Computed values

Compound	Space group	System	Theory	Result
intermetallic Pd₂Zn₃	P3̄m1	biaxial ε∥ = +2%, (0001) plane	SCAN	N(E) within ~0.2 eV of EF 0.350 states/eV per atom
intermetallic Nb₃Co₃Pt₂	Pmm2	constrained to the Mo₃Co₃Pt₂ lattice	r2SCAN meta-GGA	N(E) within ~0.2 eV of EF 0.776 states/eV per atom; spin polarization near the Fermi level -7.58 %; largest local magnetic moment (spin contribution) 1.928 Bohr magnetons